With r²SCAN+rVV10 on rescaled r²SCAN geometries, we obtain for the bound vacancy–sulfur pair in hexagonal Ti (P6$_{3}$/mmc, #194) (remark: not checked against measurements) a log10 of the vacancy concentration per host atom required to trap 50% of the S at 100 °C of -22.8, a log10 of the vacancy concentration per host atom required to trap 50% of the S at 400 °C of -13.2 and a log10 of the vacancy concentration per host atom required to trap 50% of the S at 800 °C of -8.7.